At the HSE06-D3(BJ)//r2SCAN+rVV10 level, the reaction O-Al(iBu)2* + H2O → O-Al(iBu)(OH)* + isobutane (co-reactant's ligand exchange; following O-H* + Al(iBu)3 → O-Al(iBu)2* + isobutane; the grafted Al is bonded to one O and one OH of the surface) on α-cristobalite SiO2(101) with 4.9 single silanols per nm² (1.63 nm² cell) (remark: not checked against measurements) shows a reaction energy (from the separated reactants to the separated products) of -1.01 eV, a reaction energy (from the separated reactants to the separated products, at the best site found) of -1.75 eV, a reaction energy (from the separated reactants to the adsorbed products, before desorption) of -1.38 eV and a desorption energy of the gaseous product of 0.37 eV.
According to r2SCAN molecular dynamics, the recoil ejection of Hf from the surface of bare (-111)-oriented monoclinic HfO2 surface (Hf recoil at polar 25° from the outward normal, random open azimuth, Hf 0.91 Å below the topmost atom with 6 bonds to surface O atoms, 1.31 nm² slab cell, 0 K) (remark: not checked against measurements; may be off, as the trajectory didn't conserve energy well) has a threshold recoil energy (at which the Hf leaves as HfO2) of 28.2 eV.
At the r2SCAN+rVV10 level, perovskite SrTiO3 with 6 Ca for Sr and 6 Hf for Ti in 8 formula units (one quasi-random cell, stress-free, space group P1, pseudocubic axes a ≤ b ≤ c) (remark: not checked against measurements; the perovskite cell's tilts and polarity may come from its cation order; the cell is polar, so this may be a frozen ferroelectric's response; omits the quantum motion that keeps real SrTiO3 non-polar; includes local shifts around the defects) shows an ionic polarization from formal charges of 7.9 μC/cm².
At the HSE06 level, the C-vacancy pair (CAs–VGa) in zinc blende gallium monoarsenide (spin magnetic moments of 2 and 1 μB in charge states -2 and -3, respectively) (remark: the pair isn't bound at some charges; such barriers missed their lab check, and real ones can be far lower) shows a classical capture barrier from the configuration-coordinate curves (electron capture at charge -2) of 0.16 eV, a Marcus capture barrier (electron capture at charge -2) of 0.35 eV and a Marcus capture barrier (hole capture at charge -3) of 0.33 eV.
At the r2SCAN+rVV10 level, sphalerite-structure GaN:(Be,Ge) with 25 at.% Be and 25 at.% Ge relative to all cations (zero external stress, random alloy modelled by one Ga24Be12Ge12N48 SQS) (remark: not checked against measurements) shows a lattice constant a of 4.350 Å.
According to PBEsol on r2SCAN+rVV10 geometries, a short-circuited thin-film capacitor of (001)-oriented P4mm PbZr0.5Ti0.5O3 contacted by the SrO planes of two SrVO3(001) electrodes (film 17 cation planes thick, (Zr,Ti)O2 termination, ordered-alloy model, SrVO3 (cubic perovskite) strained to fit the film, abrupt monodomain interfaces) (remark: the same calculation in r2SCAN+rVV10 missed its lab check; sensitive to spin; carriers spilled into the film in r2SCAN+rVV10, so barriers and fields reflect a pinned band edge, not the interface; includes any change in the interface's bonding) has a change in the electron barrier on polarization switching (pointing away from the electrode minus toward it) of 1.67 eV.
At the r2SCAN on r2SCAN+rVV10 geometries level, the reaction Si-H + H2S → Si-SH + H2 of one molecule with one Si-H bond in a-Si:H with C_H = 10 at.% (simulation cell: H12Si108) (one 1.5 Å Si–H bond chosen for a low-energy product, attacked Si bonded to 1 H and 3 Si, leaving H bonded to 1 Si) (remark: barely checked against measurements; a learned potential made the glass; other bonds change too; probably about 0.2 eV too low, to judge by coupled cluster on molecules; includes the molecule's move from another atom, where it may react more easily) shows an activation barrier (from the molecule's lowest state beside the bond) of 1.82 eV.
According to HSE06, a Sc-on-Hf substitution (ScHf) in hafnium zirconate in Pc, No. 7 (polar orthorhombic phase, Hf and Zr in alternate (001) planes, charge 0, spin 1/2, about C1 symmetry, nucleus: O with 2 Zr at 2.04 to 2.14 Å and 1 Hf at 2.15 Å, 2.77 Å from the atom with the most spin) (remark: a lower, rearranged state exists) has a principal ¹⁷O hyperfine value (smallest in size) of -0.66 MHz, a principal ¹⁷O hyperfine value (middle in size) of -0.75 MHz, a principal ¹⁷O hyperfine value (largest in size) of -13.8 MHz and a core-polarization part of the isotropic ¹⁷O hyperfine coupling of 3.43 MHz.
According to r2SCAN, a Zn atom (neighbours O at 1.89, 1.90, 2.07 and 2.12 Å; nearest metal Zn at 2.89 Å; 2.42 Å from the defect) at interstitial H (charge +1; as a hydroxyl; nearest metals Zn at 2.4 Å, Zn at 2.5 Å, In at 2.7 Å, In at 2.7 Å and Zn at 3.0 Å) in amorphous In-Zn-O with In:Zn = 1:2 (remark: not checked against measurements; a learned potential made the glass; without the cell's charged background, about 0.2 eV higher per unit of positive charge; with the core hole its sign may differ) has an initial-state Zn 1s binding-energy shift (relative to its element's mean in the defect-free film) of 0.49 eV and an initial-state Zn 1s binding-energy shift (relative to the same atom without the defect) of 0.37 eV.
According to RPBE on r2SCAN+rVV10 geometries, a polar Pca2_1 ZrO2(001) slab between the Ti faces of two TiN(111) electrodes shorted together (8 cation planes thick, rock-salt TiN strained to fit the film, abrupt single-domain model, polarization counted from cubic fluorite, with 1/2 H added for each outermost cation at its top interface, at the bottom electrode) (remark: the same calculation in r2SCAN+rVV10 missed its lab check; a band edge is near the Fermi level in r2SCAN+rVV10, so carriers may spill into the film; electrons in the film probably pin an interface's barrier; includes any change in the interface's bonding) has a change in the electron barrier on polarization switching (pointing away from the electrode minus toward it) of 0.57 eV.
According to r2SCAN, N trapped at a vacancy of C in TiC in Fm-3m (N next to 6 Ti, including the vacancy's formation, N taken from NH3 with release of H2, removed C referred to the pure element) (remark: not checked against measurements) has a solution energy (without zero-point energy) of -1.23 eV and a solution energy (with zero-point energy) of -1.66 eV.
At the LAK on r2SCAN geometries level, an In atom (bonded to 4 O and 1 H; to 5 O without the defect; 1.99 Å from the defect) at interstitial H (charge -1; as H on metal; nearest metals Zn at 1.7 Å, In at 2.0 Å, Ga at 3.0 Å, In at 3.3 Å and Zn at 3.4 Å) in a-In–Ga–Zn–O with cation ratio In:Ga:Zn = 3:2:1 (remark: such values missed their lab check, which had only other elements; a learned potential made the glass; usually not the lowest form at this charge; includes a lasting rearrangement of the glass) shows a quadrupole coupling C_Q of ¹¹⁵In of 214 MHz.
At the optB88-vdW//rev-vdW-DF2 level, the reaction Rh(EtCp)(cod)* + H* → Rh(cod)* + EtCpH* on Rh(100) (EtCpH: 1-ethylcyclopentadiene, cod: 1,5-cyclooctadiene) (remark: the same calculation in rev-vdW-DF2 missed its lab check; an adsorbed state has a lower form, perhaps behind a barrier; the program warned about an electronic state; only an estimate, as no saddle converged) shows an activation barrier from the separately adsorbed reactants of 0.88 eV.
According to r2SCAN, an O atom (bonded to 1 Ga and 2 Zn; 2.90 Å from the defect) at an O vacancy holding one H (charge +1; as H on metal; the missing O was bonded to 1 Ga and 2 Zn; nearest metals Zn at 1.7 Å, Zn at 2.0 Å, Ga at 2.9 Å, Ga at 3.0 Å and Ga at 3.4 Å) in amorphous Ga-Zn-O with Ga:Zn = 1:1 (remark: not checked against measurements; a learned potential made the glass; without the cell's charged background, about 0.2 eV higher per unit of positive charge; with the core hole its sign may differ) has an initial-state O 1s binding-energy shift (relative to its element's mean in the defect-free film) of -0.48 eV and an initial-state O 1s binding-energy shift (relative to the same atom without the defect) of -0.02 eV.
According to r2SCAN, a free-standing (110) slab, 1.13 nm thick, of cubic cobalt disilicide in Fm-3m, No. 225 (slab of 6 atomic layers, ordered N adlayer (5 atoms/nm²) on the top surface, 300 K, transport along [1-10]) (remark: not checked against measurements; the adsorbed layer is unstable against desorbing as molecules) has a ballistic conductance per width of 6.96 G₀/nm, a ballistic conductance per cross-sectional area of 0.478 ×10¹⁵ S/m², a ratio to the bulk's ballistic conductance per area of 0.599, a ratio to the bulk's conductivity (at the same constant relaxation time) of 0.366 and a ratio to the clean film's ballistic conductance (along the same crystal direction) of 0.744.
At the G0W0@ωB97X-D3(BJ)//ωB97X-D3(BJ) level, gaseous InEt (name: ethylindium) (remark: not checked against measurements) shows a binding energy of occupied level 8 (counted from the highest, with levels of like energy grouped) of 23.4 eV, a binding energy of occupied level 9 (counted from the highest, with levels of like energy grouped) of 23.9 eV and a binding energy of occupied level 10 (counted from the highest, with levels of like energy grouped) of 24.0 eV.
According to rev-vdW-DF2//r2SCAN+rVV10, the reaction F(g) → F(surface) on initially bare Cu(100), after adsorbing 3.9 F per nm² (1.01 nm² cell) (remark: r2SCAN+rVV10 missed its lab check) has a mean reaction energy (from zero up to this coverage) of -4.14 eV.
At the LC-ωPBE-D3(BJ)/SMD//B3LYP-D4 level, aqueous-phase scission of the germanium–oxygen bond in Ge(SiH3)3-OH (a molecular model for SiGe) by H3PO4 (reactants plus 3 explicit H2O, etchant conc. 1 M, direct non-adduct route) (remark: this method missed its lab check) shows a Gibbs energy of the reactant complex relative to the separated reactants (25 °C) of 13.1 kJ/mol, a Gibbs energy of the transition state relative to the separated reactants (Ge-O forms, Ge-O breaks and 2 H transfers, 25 °C) of 45.9 kJ/mol and a Gibbs energy of the product complex relative to the separated reactants (25 °C) of -5.9 kJ/mol.
According to r2SCAN+rVV10, a polar tetragonal (P4mm) KNbO3(001) slab between the (001) faces of two short-circuited vanadium electrodes (16 cation planes thick, ending in NbO2 below and KO above, bcc V strained to fit the film, abrupt single-domain model, polarized away from the top interface, planes counted from the interface that the polarization points away from) (remark: not checked against measurements; the electrode is strained by up to 5.8%) has an out-of-plane polar cation-anion offset in cation plane 13 of 0.10 Å, an out-of-plane polar cation-anion offset in cation plane 14 of 0.13 Å, an out-of-plane polar cation-anion offset in cation plane 15 of 0.08 Å and an out-of-plane polar cation-anion offset in cation plane 16 of 0.04 Å.
According to HSE06, nitrogen substituting for oxygen near the interface of amorphous HfO2 on amorphous InGa3Zn2O8 (site in the amorphous InGa3Zn2O8 film, 0.1 Å off interface 1, bonds to 2 hafnium and 1 indium) (remark: one site in one model; one charge is only metastable; the glass itself may hold the carrier; includes a wider rearrangement of the stack; not converged with the cell's size; its depth differs with its charge; this method missed its lab check; includes rebonding) has a vertical level above valence band of amorphous InGa3Zn2O8 (charge +1 to +2) of 1.36 eV, a relaxation energy after the vertical transition (charge +1 to +2) of 1.99 eV and a mass-weighted displacement ΔQ between the charge states (+2/+1) of 15.4 amu^½ Å.
According to CCSD(T) with measured sublimation enthalpies, the reaction WBr5(g) + 5/3 (CH3)2NNH2(g) → W(s) + 5/3 CH3NCH2(g) + 5/6 N2(g) + 5 HBr(g) has a reaction enthalpy at 298 K of 0.18 eV.
According to ωB97M-V//ωB97X-D3(BJ), the gas-phase ligand exchange CpMo(CO)2(allyl) + GeH4 → CpMo(CO)2H + GeH3CH2CHCH2 has a Eckart tunneling factor at the highest transition state (100 °C) of 1, a Eckart tunneling factor at the highest transition state (200 °C) of 1, a Eckart tunneling factor at the highest transition state (300 °C) of 1 and a Eckart tunneling factor at the highest transition state (400 °C) of 1.
At the TASK level, interstitial oxygen near the interface between amorphous SiO2 and amorphous InGaZnO4 in model 2 (host: amorphous InGaZnO4, depth from interface 2: 4.0 Å, coordination at charge +1: 2 In + 1 Zn, at charge -2: 2 In + 1 Zn) (remark: one site in one model; shallow levels aren't counted; the defect moves or rebonds away from this site) shows a stable charge with the Fermi level at the VBM of amorphous InGaZnO4 of 1 e and a stable charge with the Fermi level at the CBM of amorphous InGaZnO4 of -2 e.
At the harmonic transition-state theory on RPBE//rev-vdW-DF2 level, the reaction Ru(C6H6)(chd)* → Ru(chd)* + C6H6* on Ru(10-15) precovered with 1.2 chd per nm² (1.69 nm² cell, chd: 1,3-cyclohexadiene) (remark: an adsorbate's ring lies on the surface, and has nearly left its metal; DFT didn't follow the whole path; may be too fast, as any rise to the separated fragments isn't counted) shows a log10 of the forward rate constant in s⁻¹ (200 °C) of 10.4, a log10 of the forward rate constant in s⁻¹ (300 °C) of 10.8 and a log10 of the forward rate constant in s⁻¹ (400 °C) of 11.0.
At the r2SCAN molecular dynamics level, one impact of a neutral 5 eV H atom on pristine (100)-oriented Si0.5Ge0.5 surface with p(2×2)-ordered asymmetric dimers (normal incidence, aimed 0.1 Å from the highest Si atom, along a line passing 0.10 Å from Si 0.9 Å below the top and 1.97 Å from Ge 3.1 Å below the top, slab at 0 K, depths measured down from the host's highest atom, negative above it) (remark: one trajectory, not a mean) shows a gain in potential energy (at 11 fs) of -0.83 eV, a gain in potential energy (at 13 fs) of -0.18 eV and a gain in potential energy (at 54.2 fs) of 0.31 eV.
At the HSE06 level, the Zr-vacancy pair (ZrAl–VAl) in wurtzite aluminium nitride in P63mc, No. 186 (charge +1, spin 3/2, about Cs symmetry, nucleus: Al with 4 N at 1.85 to 1.89 Å, 3.83 Å from the atom with the most spin, mean of 2 alike) (remark: the ground state is unsure; the isotropic part lacks core polarization) shows a principal ²⁷Al hyperfine value (smallest in size) of -7.67 MHz, a principal ²⁷Al hyperfine value (middle in size) of -9.08 MHz and a principal ²⁷Al hyperfine value (largest in size) of -9.29 MHz.
At the rev-vdW-DF2 level, the band of the antisymmetric Si-Cl stretch of Cl bonded to Si (one mode per cell) at the reacting site after the step SiH2Cl2(g) → SiHCl2* + H* (at an adatom and the nearest rest atom (bare Si and bare Si)) on clean Si(111)-2 × 2 bearing adatoms (1.5 nm² surface cell) (remark: the product may have lower forms) shows a mean length of the stretching bonds of 2.072 Å.
According to HSE06 on r2SCAN geometries, an O atom (bonded to 1 In, 2 Ga and 1 Zn; to 1 In and 2 Ga without the defect; 2.96 Å from the defect) at an O vacancy holding one H (charge +1; as H on metal; the missing O was bonded to 2 Ga and 1 Zn; nearest metals Zn at 1.6 Å, Ga at 1.7 Å, Ga at 3.1 Å, Ga at 3.1 Å and Ga at 3.3 Å) in amorphous In-Ga-Zn oxide (In:Ga:Zn = 1:4:1) (remark: such values missed their lab check; a learned potential made the glass) has a quadrupole coupling C_Q of ¹⁷O of 4.84 MHz.
According to r2SCAN, a Ga atom (bonded to 5 O; 3.90 Å from the defect) at an O vacancy holding one H (charge +1; as H on metal; the missing O was bonded to 2 Ga and 1 Zn; nearest metals Zn at 1.9 Å, Ga at 2.0 Å, Ga at 2.4 Å, Zn at 3.2 Å and Ga at 3.3 Å) in amorphous Ga-Zn-O with Ga:Zn = 1:2 (remark: such values missed their lab check; a learned potential made the glass) has a quadrupole coupling C_Q of ⁷¹Ga of -20.0 MHz and a field-gradient asymmetry η of 0.49.
At the r2SCAN ΔSCF on r2SCAN+rVV10 geometries level, an F atom (bonded to Si) of intact adsorbed SiF4 on hydroxylated monoclinic ZrO2 (-111) facet with 4.5 μ-OH groups per nm² (adsorbed at an areal density of 0.75/nm²) (remark: its lab check passed, but had no case like this; a bond of the surface opens) shows a core-level F 1s binding energy (from the vacuum level of the adsorbate-free surface, calibrated to one measured line) of 690.10 eV.
At the r2SCAN+rVV10//rev-vdW-DF2 level, the reaction Pt(CH3)3(Cp)* → Pt(CH3)2(Cp)* + CH3* on Pt(111) (remark: this method puts whole depositions too far uphill; an adsorbate's ring lies on the surface, and has nearly left its metal) shows a reaction energy (each species adsorbed separately) of -2.52 eV.
At the r2SCAN level, an O vacancy with 2 H atoms added near the interface between HfO2 and GaN(0001) (a-HfO2/GaN(0001) Ga-face, interface 1, 0.8 Å into the a-HfO2) (remark: one site in one model; includes a wider rearrangement of the stack; a lower structure may be missing; not checked against measurements) shows a binding energy (positive if bound) relative to 2 free H atoms (charge +2 before and after) of 6.23 eV and a binding energy (positive if bound) relative to 2 free H atoms (Fermi level at mid-gap of GaN) of 6.23 eV.